DFT results

1. BiLa4SbO10 (No. 2), no spin: r2SCAN+rVV10 E_f -2.98 eV per atom
2. CsMn4AsS3 (P42/m): HSE06 E_f -1.01 eV per atom
3. AuPdZrYBa (No. 139): r²SCAN E_f -0.65 eV per atom
4. Mo2O5 (P-1): HSE06 E_f -1.88 eV per atom
5. ZnSb3O5F (Cc): r2SCAN+U+rVV10 E_f -1.67 eV per atom
6. WBi2Te5 (No. 2): r2SCAN+rVV10 E_f -0.16 eV per atom
7. Cr2AuSbO4 (No. 143): r2SCAN+U+rVV10 E_f -1.77 eV per atom
8. Al5Pd6Co4Zr2Sc3 (No. 119): r²SCAN E_f -0.73 eV per atom
9. FeZn3O4 (No. 6): r2SCAN+U E_f -1.62 eV per atom
10. GaCo4Mn2 (No. 166): r²SCAN E_f -0.16 eV per atom
11. MgVO3 (Cmcm): r2SCAN+U E_f -2.75 eV per atom
12. CrAlCoBSe6 (No. 162): r2SCAN+rVV10 E_f -0.40 eV per atom